Computed values

MoNbO8Ti2 [C2/m, no. 12], -3% (010) biaxial strain by r2SCAN meta-GGA (remark: doubtful) -> energy relative to the unstrained structure 25.99 meV per atom, average in-plane normal stress (+ tensile, − compressive) -12.11 GPa
ordered W0.375Mo0.625 [C2/m, no. 12], sheared by +4.5% between the [001] and [010] axes by EAM (force field) -> energy relative to the unstrained structure 14.07 meV per atom, shear stress 6.288 GPa
ordered Zr0.75Hf0.25O2 [P-4m2, no. 115], biaxially strained by +3% in the (110) plane, cell otherwise fixed by DFT (PBEsol) -> energy relative to the unstrained structure 25.80 meV per atom, average in-plane normal stress (+ tensile, − compressive) 11.63 GPa
h-MgO [P63/mmc], +2.25% uniaxial strain along [0001] by rigid-ion Morse (force field) -> energy relative to the unstrained structure 3.229 meV per atom, axial stress under uniaxial loading (tensile positive) 3.916 GPa
Hg4ZnSe5 [R3m], -2% uniaxial strain along [0001] by DFT (PBEsol) -> energy relative to the unstrained structure 2.245 meV per atom, axial stress under uniaxial loading (tensile positive) -1.268 GPa
ordered Hf0.5Zr0.5MoN2 [P-6m2, no. 187], +2% (0001) biaxial strain by PET-OMat-S (machine-learned potential) -> energy relative to the unstrained structure 14.93 meV per atom, average in-plane normal stress (+ tensile, − compressive) 10.50 GPa
CoGeTi [P-62m, no. 189], biaxially strained by +1.6% in the (0001) plane, cell otherwise fixed by MACE-MPA-0 (machine-learned potential) -> energy relative to the unstrained structure 7.539 meV per atom, average in-plane normal stress (+ tensile, − compressive) 5.210 GPa
HfN3NbZr [I4mm, no. 107], -2% (110) biaxial strain by MACE-MPA-0 (machine-learned potential) -> energy relative to the unstrained structure 17.94 meV per atom, average in-plane normal stress (+ tensile, − compressive) -12.93 GPa
Fe5Pt2Ru [Cmmm, no. 65], sheared by +1.5% between the [100] and [010] axes by MACE-MPA-0 (machine-learned potential) -> energy relative to the unstrained structure 1.068 meV per atom, shear stress 1.718 GPa
N6Ta5 [P6_3/mcm, no. 193], uniaxial strain ε = +0.8% along [11-20] by DFT (PBE) -> energy relative to the unstrained structure 0.915 meV per atom, axial stress under uniaxial loading (tensile positive) 3.426 GPa
O9Sr3Ti2Zr [Cmmm, no. 65], -0.75% (001) biaxial strain by r2SCAN meta-GGA -> energy relative to the unstrained structure 1.943 meV per atom, average in-plane normal stress (+ tensile, − compressive) -3.023 GPa
BiNaO6Ti2 [R3, no. 146], uniaxial strain ε = +0.8% along [0001] by PET-MAD-S 1.6 (machine-learned potential) -> energy relative to the unstrained structure 0.362 meV per atom, axial stress under uniaxial loading (tensile positive) 1.225 GPa